monoclinic Ba$_{2}$V$_{3}$O$_{9}$ (Cc), (010)-oriented surface by r2SCAN+U => adsorption energy of H on an anion -0.62 eV
monoclinic ordered CuGa$_{0.5}$Al$_{0.5}$SeS (C2), (001)-oriented surface by r²SCAN => surface energy 0.5 J/m²
monoclinic La$_{2}$Cu(SeO$_{3}$)$_{4}$ (P2$_{1}$/c) by r²SCAN => volume 16 Å³ per atom
monoclinic SbS$_{2}$ (C2/m) by r2SCAN+D4 => volume 24 Å³ per atom
Ni8Sn7V(BO3)16 (R-3) by r2SCAN+U => bulk modulus 176 GPa
tetragonal ordered Mg$_{0.5}$Hg$_{0.5}$SiP$_{2}$ (I$\bar{4}$), (101)-oriented surface by r²SCAN (remark: may be polar) => surface energy 1.0 J/m²
orthorhombic magnesium metaborate (Pbcn) by HSE06 => computed band gap 7.0 eV
orthorhombic Na$_{2}$NiF$_{4}$ (Pbam), (101)-oriented surface by r²SCAN => surface energy 0.6 J/m²